First-principles data

ZrTiO4 [Pmma] by PW91 (remark: doubtful: it includes the strain energy of another functional's geometry) → formation energy -3.31 eV/atom [lab value: ZrTiO4 (Pbcn): formation enthalpy = -2024.1 kJ/mol, or -3.4964 eV/atom (298 K)]